Calculated properties

## SiH₃ adsorbed on (110)-oriented molybdenum after prior adsorption of 2.3 C₅H₅ groups per nm², 1.75 nm² cell
RPBE//rev-vdW-DF2 results
remark: the same calculation in rev-vdW-DF2 missed its lab check on clean surfaces; the clean surface's cell may differ in width
change in adsorption energy relative to the clean surface (positive = weaker binding): 0.16 eV

## Me-amd adsorbed on Ru(10-15) precovered with 23.6 B per nm², 1.69 nm² cell, Me-amd: N,N'-dimethylacetamidinate
RPBE//rev-vdW-DF2 results
remark: the same calculation in rev-vdW-DF2 missed its lab check on clean surfaces; the search may have missed a lower arrangement of the layer; the clean surface's cell may differ in width
change in adsorption energy relative to the clean surface (positive = weaker binding): -1.01 eV